DFT results

Mo<sub>2</sub>NbS<sub>8</sub>W (Pmm2), -3% biaxial strain in the (010) plane
functional: GFN1-xTB (tight binding)
remark: doubtful: it relaxed to a cell whose proportions differ from the given one's by over 8%
DOS near E<sub>F</sub> (about ±0.4 eV): 0.274 states/eV per atom
E<sub>strain</sub>: 18.34 meV per atom
mean in-plane stress σ<sub>∥</sub> (positive = tensile): -6.211 GPa

Ge<sub>2</sub>O<sub>10</sub>Zr<sub>3</sub> (I4/mmm), at 1.5 GPa
functional: PBE
remark: doubtful
DOS near E<sub>F</sub> (about ±0.4 eV): 0.068 states/eV per atom

CMo<sub>4</sub>N<sub>3</sub>Zr<sub>8</sub> (P-3m1), at 4 GPa
functional: r2SCAN
DOS near E<sub>F</sub> (about ±0.4 eV): 0.881 states/eV per atom

BrNa<sub>2</sub>O<sub>8</sub>P (P3), on the lattice of Na2PO8Cl
functional: WC
remark: doubtful: it relaxed to a cell whose proportions differ from the given one's by over 8%
DOS near E<sub>F</sub> (about ±0.4 eV): 0.720 states/eV per atom

tetragonal Mn<sub>2</sub>Sb, +3% uniaxial strain along [001], other dimensions held
functional: r2SCAN
DOS near E<sub>F</sub> (about ±0.4 eV): 0.598 states/eV per atom
highest spin magnetic moment among all atomic sites: 3.859 μ_B
experiment: unstrained Mn2Sb (Cu2Sb type, P4/nmm): ordered moment = 3.9 μB (for Mn, Mn2 site, antiparallel to Mn1)

Ag<sub>11</sub>CuSn<sub>4</sub> (Fmm2)
functional: PBE+D3(BJ)
DOS near E<sub>F</sub> (about ±0.4 eV): 0.253 states/eV per atom

Al<sub>9</sub>Ta<sub>2</sub>Ti (Fmmm)
functional: PBE
DOS near E<sub>F</sub> (about ±0.4 eV): 0.265 states/eV per atom

Fe<sub>4</sub>LaP<sub>12</sub> (Im-3), +1% biaxial strain in the (001) plane
functional: RPBE
remark: doubtful
DOS near E<sub>F</sub> (about ±0.4 eV): 0.298 states/eV per atom

AsMnPt (F-43m), no spin
functional: PBEsol
remark: doubtful
DOS near E<sub>F</sub> (about ±0.4 eV): 2.342 states/eV per atom

VZr (Pm-3m)
functional: PBEsol
remark: doubtful
DOS near E<sub>F</sub> (about ±0.4 eV): 1.208 states/eV per atom

Ge<sub>3</sub>Si<sub>5</sub>Ta<sub>2</sub>W<sub>2</sub> (Pm), +3.6% uniaxial strain along [001]
functional: LAK
DOS near E<sub>F</sub> (about ±0.4 eV): 0.245 states/eV per atom

Ta2NbN3 (Imm2), +2.4% biaxial strain in the (001) plane
functional: r2SCAN
DOS near E<sub>F</sub> (about ±0.4 eV): 0.121 states/eV per atom
mean in-plane stress σ<sub>∥</sub> (positive = tensile): 13.87 GPa

La<sub>5</sub>Sb<sub>3</sub> (P6<sub>3</sub>/mcm)
functional: r2SCAN
DOS near E<sub>F</sub> (about ±0.4 eV): 0.946 states/eV per atom

L12 Fe3Al (Pm-3m), spins ferromagnetic
functional: LDA
DOS near E<sub>F</sub> (about ±0.4 eV): 0.650 states/eV per atom
spin polarization ratio near the Fermi energy: -44.01 %
highest spin magnetic moment among all atomic sites: 2.362 μ_B
experiment: Fe3Al (phase not stated): ordered moment = 1.46 μB (for Fe, Fe_A site, simple-cubic sublattice, neutron diffraction)

HfMoN<sub>2</sub> (P3m1), -2.4% biaxial strain in the (0001) plane
functional: LDA
DOS near E<sub>F</sub> (about ±0.4 eV): 0.328 states/eV per atom

klockmannite CuSe, +1.6% biaxial strain in the (0001) plane
functional: revPBE
DOS near E<sub>F</sub> (about ±0.4 eV): 0.373 states/eV per atom

MoPt<sub>4</sub>RuSi<sub>6</sub> (Pm), +1.12% shear strain between [010] and [001]
functional: RPBE
DOS near E<sub>F</sub> (about ±0.4 eV): 0.289 states/eV per atom

MoNb<sub>2</sub>S<sub>8</sub>W (Pmm2)
functional: GFN1-xTB (tight binding)
remark: doubtful: this method may have relaxed the cell to another structure than the given one
DOS near E<sub>F</sub> (about ±0.4 eV): 0.561 states/eV per atom

delta-MoN (P63mc), +1% biaxial strain in the (0001) plane, other dimensions held
functional: PBE
DOS near E<sub>F</sub> (about ±0.4 eV): 0.409 states/eV per atom
E<sub>strain</sub>: 4.248 meV per atom
mean in-plane stress σ<sub>∥</sub> (positive = tensile): 6.694 GPa

TiTa2NbO8 (Immm)
functional: PBE
DOS near E<sub>F</sub> (about ±0.4 eV): 0.522 states/eV per atom

CaHgIn<sub>10</sub> (P6/mmm)
functional: r2SCAN
DOS near E<sub>F</sub> (about ±0.4 eV): 0.456 states/eV per atom

Pb<sub>4</sub>PtRh (Cmme), +2% uniaxial strain along [100]
functional: LDA
remark: doubtful
DOS near E<sub>F</sub> (about ±0.4 eV): 0.533 states/eV per atom

FeNi<sub>9</sub>Pt<sub>2</sub> (P4/mmm), +3% biaxial strain in the (110) plane
functional: LDA
DOS near E<sub>F</sub> (about ±0.4 eV): 1.360 states/eV per atom
spin polarization ratio near the Fermi energy: -48.57 %
highest spin magnetic moment among all atomic sites: 2.775 μ_B

CNTi<sub>2</sub> (Pmmm), P4/mmm order
functional: PBEsol
DOS near E<sub>F</sub> (about ±0.4 eV): 0.304 states/eV per atom
energy per atom referenced to the Pmmm atomic arrangement: -14.87 meV per atom